DFT results

TaO2(ClO2) (No. 5) | r2SCAN+rVV10 | lowest optical phonon frequency: -113 cm-1 | highest optical phonon frequency for q → 0 including the nonanalytic term: 871 cm-1
CsTaNF3 (No. 189) | r2SCAN+rVV10 | theoretical energy gap: 2.10 eV
K2Sb2B2O7 (P-3m1), gap: HSE06, wavelength: 589, thickness: 500 | r2SCAN+rVV10 with independent particles and HSE06's gap | ion-clamped dielectric constant within the independent-particle approximation (IPA): 3.76
Nb2SeSI2 (Imm2) | GW (G0W0 from r2SCAN) | theoretical energy gap: 0.88 eV